Calculated properties

hydroxylated monoclinic HfO$_2$($\bar{1}$11) surface (terminal OH 2.3 nm⁻², bridging OH 2.3 nm⁻²) after OH-to-F substitution of 3.1 nm⁻², recoil ejection of Hf from the surface, kick along the outward normal to the Hf atom, which has 6 Hf-O and 1 Hf-F bonds to the surface and lies 2.01 Å below the highest atom, 1.31 nm² cell at 0 K, one trajectory after a recoil of 24.01 eV, the departing fragment being the kicked atoms with any ligands that hung on them, less any that have broken away by r²SCAN molecular dynamics -> Δz(t = 124.3 fs) of the outgoing fragment 3.50 Å, Δz(t = 163.87 fs) of the outgoing fragment 4.02 Å, Δz(t = 193.87 fs) of the outgoing fragment 4.50 Å, Δz(t = 225.98 fs) of the outgoing fragment 5.01 Å